DFT results

When a two-dimensional structure of C (-2% uniaxial strain in its plane, at right angles to a shortest lattice vector) is calculated with PBE, the energy relative to the unstrained cell is 11.71 meV/atom and the uniaxial stress, positive in tension is -7.117 N/m.